DFT results

Calculations on Ag2I6Rh (R-3) with LDA yield a volume of 29.3 Å³/atom.
Calculations on the (100) surface of La5Ir2Zn5 (C2/m) (5.7 Å film) with r2SCAN+D3(BJ)-ATM yield a density of states within about 0.2 eV of the Fermi level of 0.709 states/eV per atom.
With HSE06, we obtain for a neutral Se vacancy in Tl2SeBr6 (I4/m) (36-atom cell, from the pure elements) (remark: doubtful: it includes the strain energy of another functional's geometry) a formation energy of 2.18 eV.
With HSE06, we obtain for a neutral iodine vacancy (V_I) (3-fold site) in BrI2PZn3 (Pm) (28-atom cell, from the pure elements) a formation energy of 3.03 eV.
With PET-OMAD-S (machine-learned potential), we obtain for Al2Ca4N (I4_1/amd) a lowest optical phonon at the zone centre (negative if imaginary) of 74.80 cm⁻¹.
Calculations on a neutral chromium antisite on the copper site (Cr_Cu) in AsCr3Cu2S8 (R-3m) (28-atom cell, from the pure elements) with r²SCAN yield a formation energy of -0.85 eV.
With r²SCAN, we obtain for iodine on the sulfur site (I_S) in CSV2 (R-3m) (1 in 7) a lattice constant a of 3.159 Å, a lattice constant c of 16.58 Å, a mean distance from the doped site to its 6 nearest neighbours of 2.690 Å and a change in volume per atom of 4.450 %.
Calculations on a neutral tellurium vacancy (V_Te) in a sheet of AlGeTe3 (40-atom cell, from the pure elements) with mBEEF (remark: doubtful: it includes the strain energy of another functional's geometry) yield a formation energy of 0.89 eV.
With PBEsol, we obtain for KHTe (P1) (remark: doubtful: the k-mesh, or the interpolation on it, may be too coarse) a shear modulus (Hill average) of 4.65 GPa and a Young's modulus (Hill average) of 12.65 GPa.
Calculations on copper on the ruthenium site (Cu_Ru) in InNb6Ru (Pm-3) (1 in 4) with r²SCAN yield a density of states within about 0.4 eV of the Fermi level of 0.852 states/eV per atom.
Calculations on CsKSSr2Te2 (Cm) with BEEF-vdW yield a hole mass (harmonic mean over directions) of 0.595 m_e.
Calculations on calcium on the copper site (Ca_Cu) in Cu3Pt (Pm-3m) (1 in 24) with optPBE-vdW (remark: doubtful: it includes the strain energy of another functional's geometry) yield a substitution energy of -0.47 eV.
With MACE-MPA-0 (machine-learned potential), we obtain for Pb3SeSn2Te4(110) surface (I4/mmm) (6.3 Å film) a surface energy of 0.10 J/m2.
Calculations on Ir5MgMo4(110) surface (P4/mmm) (7.8 Å film) with r²SCAN yield a mean distance to the nearest neighbour of 2.625 Å, a distance between the film's outermost nuclei of 6.830 Å and a shortest distance between two atoms of 2.574 Å.
Calculations on K2PbSSe (P2_1/m) with HISS yield a calculated band gap of 1.89 eV.
Calculations on a (110) film of Mg2Sc3Ni2 (about 11 Å thick (on the ordered crystal's own axes), with Li for the outermost Mg) with r²SCAN yield a net magnetic moment of 0.10 μB/atom.
With PET-OMat-S (machine-learned potential), we obtain for antimony on the arsenic site (Sb_As) (5-fold site) in As2Ge2HfZr (P4mm) (1 in 8) a substitution energy of 0.66 eV.
Calculations on Ag2Ca3Zn (C2/m) with PBEsol yield a lattice constant a of 5.115 Å, a lattice constant b of 15.39 Å and a lattice constant c of 3.643 Å.
With PBEsol, we obtain for Ta substituting for Bi in Bi4Ge3O12 (I-43d) (1 in 8) a net spin moment of the cell of 2 μB and a largest spin moment on one atom of 0.110 μB.
Calculations on Cd2SSe4Zn3(100) surface (C2) (13.7 Å film) with r2SCAN+D4 (remark: doubtful: it includes the strain energy of another functional's geometry) yield a surface energy of 0.85 J/m2.
With HSE06, we obtain for a film, in (110) orientation, of IrW (about 8 Å thick ({100} on the underlying cubic axes), with Co for the outermost Ir) a density of states within about 0.2 eV of the Fermi level of 0.457 states/eV per atom, a spin polarisation near the Fermi level of -13.75 % and a largest spin moment on one atom of 1.859 μB.
Calculations on a neutral tellurium vacancy (V_Te) (4-fold site) in CdRbTbTe3 (Cmcm) (36-atom cell, from the pure elements) with PET-OMat-S (machine-learned potential) (remark: not the ground state) yield a formation energy of 1.92 eV.
Calculations on arsenic on the silicon site (As_Si) in Ca3Pt4Si2 (C2/m) (1 in 6) with HSE06 yield a density of states within about 0.4 eV of the Fermi level of 0.366 states/eV per atom.
With PBEsol, we obtain for the (100) surface of La2NBi (P4/nmm) (9.5 Å film) an electron affinity of 2.49 eV.